Computed values

zinc blende AlN with Sc on 58.3% of the cation sites, stress-free, one quasi-random Sc28Al20N48 cell | DFT (LDA) (remark: not checked against measurements) | energy relative to the rock salt phase: 334.2 meV per formula unit
zinc blende AlN with Ca on 25% of the cation sites and V on 12.5% of the cation sites, stress-free, one quasi-random Al30Ca12V6N48 cell | HSE06 on r2SCAN+rVV10 geometries (remark: not checked against measurements) | energy relative to the rock salt phase: -185.2 meV per formula unit